* monoclinic SnTeS4 (space group C2/m), 2D form, number of layers: 1: DFT-LDA electron band mass 0.39 m0
* orthorhombic SrYAgSSe2 (space group Cmcm), (110) facet, 3.9 Å thick film: DFT (PBEsol) E_vac − E_CBM 3.6 eV
* cubic Cd3ZnSe4 (space group P-43m), neutral Zn-on-Cd antisite, 32-atom supercell, elemental reference states: DFT (r2SCAN) formation energy E_f -0.1 eV
* trigonal Ti12Al6C5N (space group P-31m): DFT (r2SCAN) density of electronic states g(E) within roughly 0.4 eV on either side of the Fermi level 0.379 states/eV per atom, mixing enthalpy with respect to P63/mmc Ti2AlN and P63/mmc Ti2AlC -5.764 meV per atom
* tetragonal Sc3Ir2Cu (space group P4/mmm), neutral Sc vacancy defect (8-fold site), 24-atom supercell, elemental reference states: r²SCAN+SOC formation energy E_f 4.3 eV
* BaSrCrO4 (space group P21/m), (010) surface, 8.7 Å film: DFT (PBEsol) net magnetization 0.3 μB per atom
* CaAgCuSi2, (100) slab, ≈8 Å thick, Ag → Pd substitution at the outermost Ag sites: DFT (PBEsol) E_vac − EF 4.1 eV
* orthorhombic ZrSbSe (space group Immm), (100) facet, 9.4 Å thick film: DFT (r2SCAN) E_vac − EF 4.1 eV